Computed values

When an In atom (bonded to 6 O at 2.07 to 2.48 Å) (the higher in coupling of 2 such) in amorphous In-Ga-Zn-O (In:Ga:Zn = 10:1:1) (defect-free, quenched sample 6) is calculated with LAK on r2SCAN geometries (remark: such values missed their lab check, which had only other elements; a learned potential made the glass; the sign means little, as η is near 1), the C_Q (e²qQ/h) of ¹¹⁵In is 196 MHz. When Nb_Si in beta-silicon nitride is calculated with HSE06 hybrid DFT (remark: the carriers may be the host's own; a charge may not be stable; this method missed its lab check), the minimum stable charge state is -4 e. We ran r2SCAN+rVV10//rev-vdW-DF2 on RuCl2(CO)2 adsorbed on Al/Ru-terminated RuAl(110) (remark: the same calculation in rev-vdW-DF2 missed its lab check; the slab's lower magnetic state isn't used) and found that its formation energy referenced to solid Ru and gas-phase CH4, H2O, HCl and H2 is -0.26 eV. We ran DD-r2SCAN on the B_C–S_C complex in 4H-silicon carbide (P6_3mc) (in its lowest form at each charge) (remark: not checked against measurements) and found that its lowest principal value of the defect elastic dipole, q = -1, Fermi energy at the valence-band maximum (expansion positive) is 21.0 eV, its elastic dipole P_mid (intermediate eigenvalue, positive for outward expansion of the crystal), charge -1, E_F = VBM is 24.2 eV and its maximum eigenvalue of the elastic dipole tensor P_ij for q = -1 and E_F = E_VBM (positive = expansive) is 25.8 eV. We ran r2SCAN+rVV10 on polar orthorhombic (Pca21) Hf0.5Zr0.5O2 with N on 3.12% of the anion sites and F on 3.12% of the anion sites (stress-free, one quasi-random Hf16Zr16O60N2F2 cell) and found that its Q_Bader(Hf), mean is 2.72 e, its Q_Bader(Zr), mean is 2.68 e, its Q_Bader(O), mean is -1.36 e, its Q_Bader(N), mean is -1.71 e and its Q_Bader(F), mean is -0.82 e. When grain boundary diffusion of P along the Σ3(112)[1-10] symmetric tilt boundary of fcc Rh is calculated with RPBE (remark: the same calculation in r2SCAN missed its lab check), the E_m of the substitutional P–Rh vacancy pair along [1-10] is 0.54 eV, the E_m of the substitutional P–Rh vacancy pair along [11-1] is 0.83 eV, the P interstitial(cy) migration barrier along [1-10] is 1.10 eV and the P interstitial(cy) migration barrier along [11-1] is 2.80 eV. When Mo((CH3)3CN)2Cl2 adsorbed on Mo(110) precovered with 24.0 B per nm² (1.75 nm² cell) is calculated with r2SCAN+rVV10//rev-vdW-DF2 (remark: the same calculation in rev-vdW-DF2 missed its lab check on clean surfaces; an adsorbed state may be short-lived; it may split as it lands; the search may have missed a lower arrangement of the layer; the clean surface was searched harder than the layer), the shift in adsorption energy vs. the clean surface (positive if weaker) is 2.52 eV. When the etch step *Y + *OH + HF(g) + HF(g) → *Y-F + HF(g) + H2O(g) (HF turning OH into H2O, with a second HF as the proton's relay) on hydroxylated bixbyite Y2O3(111), with 3.1 bridging OH per nm² (1.94 nm² cell) is calculated with ωB97M-V//r2SCAN+rVV10 (remark: not checked against measurements; the product is barely a minimum), the energy of the adsorbed product state with respect to the separated reactants is -2.33 eV and the ΔE_des for both gaseous products is 1.73 eV. We ran HSE06 hybrid DFT on the Ge_Al–Ti_Al complex in wurtzite aluminum nitride (charge -1, spin 1/2, about Cs symmetry, nucleus: N with 3 Al at 1.86 to 1.88 Å and 1 Ti at 2.06 Å, 2.06 Å from the atom with the most spin, mean of 2 alike) and found that its smallest-magnitude principal value of the ¹⁴N hyperfine tensor is 0.54 MHz, its ¹⁴N HFC principal value A_ii (second largest in magnitude) is -2.46 MHz, its principal ¹⁴N hyperfine coupling constant of largest magnitude is -2.88 MHz and its part of the ¹⁴N hyperfine constant a_iso due to core-electron spin polarization is -0.37 MHz. When the Ge_Al–Y_Al complex in corundum (alumina) (charge 0, spin 1/2, about C3 symmetry, nucleus: O with 2 Al at 1.83 to 1.85 Å, 1 Ge at 2.12 Å and 1 Y at 2.27 Å, 2.12 Å from the atom with the most spin, mean of 3 alike) is calculated with HSE06 hybrid DFT (remark: this charge is never the stable one), the principal component of A(¹⁷O) with the smallest absolute value is -58.4 MHz, the oxygen-17 hyperfine interaction tensor eigenvalue with the middle absolute value is -58.5 MHz, the ¹⁷O principal hyperfine coupling constant (largest in magnitude) is -92.4 MHz and the core correction A_1c to the ¹⁷O Fermi-contact hyperfine coupling is 8.19 MHz. When an O atom (bonded to C; accepting an H bond from O) of intact adsorbed CO2 on hydroxylated monoclinic HfO2(001), with 7.6 bridging OH per nm² (coverage 0.95 per nm²) is calculated with r2SCAN+rVV10 (remark: a bond of the surface opens), the bond length d(O-C) is 1.21 Å, the accepted H-bond length (H···acceptor, O donor) is 2.04 Å and the perpendicular height above the outermost heavy atom of the adsorbate-free substrate is 2.0 Å. We ran LAK on r2SCAN geometries on an O atom (bonded to 2 In and 1 Ga; 3.32 Å from the defect) at an O vacancy with one H 2.8 Å away (charge -1; as H on metal; the missing O was bonded to 1 In, 1 Ga and 2 Zn; the metals nearest to the vacant site are Ga at 1.5 Å, In at 1.8 Å, Zn at 2.7 Å, Zn at 2.9 Å and Zn at 3.0 Å) in amorphous In-Ga-Zn-O (In:Ga:Zn = 3:1:2) (remark: such values missed their lab check; a learned potential made the glass; it may ionize in a larger cell; metals trap two of the electrons, and in HSE06 such forms are almost never as stable as charge +1) and found that its oxygen-17 quadrupolar coupling C_Q is 5.34 MHz.